Calculated properties

* Cs$_{3}$KAu$_{2}$AsP (space group Pm), -1% biaxial strain in the (001) plane: r2SCAN (remark: without LO-TO splitting) ω$_{max}$(Γ) 291 cm⁻¹
* In$_{3}$GaAl$_{2}$Sb$_{6}$ (space group P3m1): PBEsol single-crystal elastic constant C44 18.95 GPa, Poisson's ratio ν$_{H}$ in the Hill approximation 0.287, hardness (Vickers, empirical estimate) 3.484 GPa, v$_{L}$ (polycrystal) 3.847 km/s, transverse wave speed c$_{T}$ in a polycrystalline solid 2.101 km/s, elastic-constant Debye temperature T$_{D}$ 220.3 K